Computed values

| Crystal | Case | Theory | Remark | l = 0 component of the spin population in the atom's PAW augmentation sphere [electrons] | Spin-up minus spin-down p occupancy of the atom's PAW sphere [electrons] | d spin density integrated over the atom's PAW sphere [electrons] |
|---|---|---|---|---|---|---|
| amorphous InGaZnO$_{4}$ | In atom (neighbours O at 2.06, 2.07, 2.11 and 2.64 Å; nearest metal Ga at 3.28 Å; 1.91 Å from the defect) with the most spin in its sphere at an O vacancy (charge +1; the missing O was bonded to 2 In and 1 Ga; nearest metals In at 1.9 Å, In at 2.0 Å, Ga at 2.6 Å, Ga at 2.7 Å and In at 3.5 Å) | r²SCAN | a learned potential made the glass | 0.092 | 0.071 | 0.002 |